When C5 Ru6 Th2 (P4/mbm) is calculated with r2SCAN, the states at the Fermi level is 0.51 per eV per atom.